Calculations on Al1 Co1 Mn1 Si1 (space group #216) with vdW-DF-C09 yield a lowest q = 0 optical phonon frequency ν_opt (minus sign if imaginary) of 248.2 cm⁻¹.

With PET-OMat-S (machine-learned potential), we obtain for C1 Hf1 N1 Ti1 (space group #123) ((001) biaxial strain, ε = +2%) a lowest q = 0 optical phonon frequency ν_opt (minus sign if imaginary) of 212.1 cm⁻¹.

Calculations on Al2 Ga3 In1 N6 (space group #8) with PET-OMat-S (machine-learned potential) yield a lowest q = 0 optical phonon frequency ν_opt (minus sign if imaginary) of 105.6 cm⁻¹.

Calculations on O2 Si1 (space group #181) ((0001) biaxial strain, ε = -0.8%) with DFT (PBEsol) yield a lowest q = 0 optical phonon frequency ν_opt (minus sign if imaginary) of -77.86 cm⁻¹.

Calculations on Br1 Mg2 Sb1 (space group #160) with DFT-LDA yield a lowest q = 0 optical phonon frequency ν_opt (minus sign if imaginary) of 41.61 cm⁻¹.

Calculations on InAl3O6 (space group R-3) (on the lattice of GaAl3O6) with DFT (PBEsol) yield a lowest q = 0 optical phonon frequency ν_opt (minus sign if imaginary) of 120.3 cm⁻¹, an average ε∞ of 3.416, a n_avg (long-wavelength limit, mean over directions) of 1.848 and a double refraction (ne − no) of -0.086.

Calculations on a nanosheet of C with CHGNet 0.3.0 (machine-learned potential) yield a lowest q = 0 optical phonon frequency ν_opt (minus sign if imaginary) of 451.3 cm⁻¹.

With GFN1-xTB (tight binding), we obtain for Mo2 S8 V1 W1 (space group #25) a lowest q = 0 optical phonon frequency ν_opt (minus sign if imaginary) of 18.26 cm⁻¹.

With DFT (PBEsol), we obtain for TiW (space group Pm-3m) (+0.5% biaxial strain in the (001) plane) a lowest q = 0 optical phonon frequency ν_opt (minus sign if imaginary) of 243.2 cm⁻¹.

Calculations on Ni1 Si1 V1 (space group #216) with DFT (PBEsol) yield a lowest q = 0 optical phonon frequency ν_opt (minus sign if imaginary) of 281.8 cm⁻¹.

Calculations on hcp Ag (space group P63/mmc) (-3% biaxial strain in the (0001) plane, other dimensions held) with EAM (force field) yield a lowest q = 0 optical phonon frequency ν_opt (minus sign if imaginary) of 75.32 cm⁻¹.

With PET-OMat-S+D3(BJ) (machine-learned potential), we obtain for Ge1 O5 W1 (space group #107) a lowest q = 0 optical phonon frequency ν_opt (minus sign if imaginary) of -180.0 cm⁻¹.